Computed values

Formula, Theory, Remark, Result
"In₂O₃-ZnO-Ga₂O₃-SnO₂ glass (26 mol% ZnO, 11.4 mol% SnO₂ and 8.9 mol% Ga₂O₃, balance In₂O₃)", r²SCAN+rVV10, a learned potential made the glass; this method failed its lab check; its conductivities tend to be low, AF thermal conductivity at 600 K 0.893 W m-1 K-1
amorphous Sr38Si32Al30 oxide, r²SCAN with HSE06's shift, a learned potential made the glass, calculated E_Tauc 5.719 eV; refractive index at 633 nm 1.644
"SiO₂-Sc₂O₃-Y₂O₃ glass (18.5 mol% Sc₂O₃ and 8.9 mol% Y₂O₃, balance SiO₂)", a learned potential, -, dens. 3.095 g/cc; number of atoms per unit volume 74.076 atoms/nm³; mean cation coordination number 4.853
"TiO₂/B₂O₃/Al₂O₃-doped SiO₂ glass (14.3 mol% TiO₂, 6 mol% B₂O₃ and 3.8 mol% Al₂O₃)", DFT (r2SCAN), a learned potential made the glass, dielectric constant κ (static) 5.018